Compound  Symmetry  System  Theory  Remark  Result
AgBiO3  R-3  +1.2% uniaxial strain along [0001]  PET-OMat-S (machine-learned potential)  -  E(ε) − E(0) 0.388 meV per atom; σ (uniaxial, tension positive) 0.664 GPa
orthorhombic CoNi$_{3}$B$_{2}$  Fmm2  +1.5% uniaxial strain along [001]  PET-OMat-S (machine-learned potential)  -  E(ε) − E(0) 1.887 meV per atom; σ (uniaxial, tension positive) 4.658 GPa
hcp Ag  P6$_{3}$/mmc  -0.75% biaxial strain in the (11-20) plane  SevenNet-0 (machine-learned potential)  -  E(ε) − E(0) 0.544 meV per atom; mean in-plane normal stress in the tension-positive convention -0.640 GPa
NaLaZr2O6  Pmma  +1.2% biaxial strain in the (010) plane  CHGNet 0.3.0 (machine-learned potential)  -  E(ε) − E(0) 3.065 meV per atom; mean in-plane normal stress in the tension-positive convention 2.954 GPa
Ge2Si3  Cm  -2% biaxial strain in the (010) plane  PBEsol  doubtful  E(ε) − E(0) 10.23 meV per atom
CdHgBr2I2  P-4m2  +1% uniaxial strain along [110]  PBE+D3(BJ)  -  E(ε) − E(0) 0.071 meV per atom; σ (uniaxial, tension positive) 0.071 GPa
monoclinic Ga$_{2}$AlN$_{3}$  Cm  +3% uniaxial strain along [100]  PET-MAD-S 1.6 (machine-learned potential)  -  E(ε) − E(0) 9.150 meV per atom; σ (uniaxial, tension positive) 8.645 GPa
orthorhombic KAuO$_{2}$  Cmcm  -2% uniaxial strain along [001]  MACE-MPA-0 (machine-learned potential)  -  E(ε) − E(0) 3.451 meV per atom; σ (uniaxial, tension positive) -2.587 GPa
zinc-blende InP  F-43m  +3.6% shear strain between [110] and [001]  GFN1-xTB (tight binding)  -  E(ε) − E(0) 3.605 meV per atom; shear stress σ$_{s}$ 1.210 GPa
ScMn4Al8  I4/mmm  +1.5% uniaxial strain along [100]  MACE-MPA-0 (machine-learned potential)  -  E(ε) − E(0) 2.284 meV per atom; σ (uniaxial, tension positive) 3.285 GPa
orthorhombic BaCaTi$_{2}$O$_{6}$  Imm2  -1% uniaxial strain along [100]  rigid-ion Morse (force field)  doubtful  E(ε) − E(0) 0.976 meV per atom; σ (uniaxial, tension positive) -2.582 GPa
monoclinic HfZrAs$_{2}$P$_{2}$  Pm  -2.4% uniaxial strain along [100]  PET-MAD-S 1.6 (machine-learned potential)  -  E(ε) − E(0) 5.643 meV per atom; σ (uniaxial, tension positive) -4.263 GPa